Computed values

Within r2SCAN, In6Ag6Ba (Immm, no. 71) is found to have a volume per atom of 22.0 Å^3/atom.